Computed values

formula  space group  case  method  remark  result
NaLuAs2O7  C2  on the lattice of NaScAs2O7  r2SCAN+D3(BJ)  -  mean clamped-ion dielectric constant 3.025; polarization-averaged long-wavelength refractive index 1.739
dilithium peroxide  P4<sub>2</sub>/mnm  -  r²SCAN  -  mean clamped-ion dielectric constant 2.448; polarization-averaged long-wavelength refractive index 1.565; signed birefringence (n<sub>ε</sub> − n<sub>ω</sub>) -0.140
Al2 Mg3 O6  R3m  -  GAM  -  mean clamped-ion dielectric constant 2.986; polarization-averaged long-wavelength refractive index 1.728; signed birefringence (n<sub>ε</sub> − n<sub>ω</sub>) -0.023
Fr4Na4Te3Se  I4mm  -  r²SCAN  -  mean clamped-ion dielectric constant 4.125; polarization-averaged long-wavelength refractive index 2.031; signed birefringence (n<sub>ε</sub> − n<sub>ω</sub>) -0.018
Mg1 P2 Sn1  I-42d  [110] axis strained uniaxially by +2.4%  PBEsol  doubtful  mean clamped-ion dielectric constant 9.500; polarization-averaged long-wavelength refractive index 3.082
K2 Pd1 Se2  Immm  -  r2SCAN+D3(BJ)  -  mean clamped-ion dielectric constant 5.877; polarization-averaged long-wavelength refractive index 2.424
Cs2 F4 Sr1  I4/mmm  -  PBEsol  -  mean clamped-ion dielectric constant 2.286; polarization-averaged long-wavelength refractive index 1.512; signed birefringence (n<sub>ε</sub> − n<sub>ω</sub>) 0.019
Cs2 K1 Nb2 O8 Y1  P3m1  -  PBEsol  -  mean clamped-ion dielectric constant 3.372; polarization-averaged long-wavelength refractive index 1.836; signed birefringence (n<sub>ε</sub> − n<sub>ω</sub>) 0.007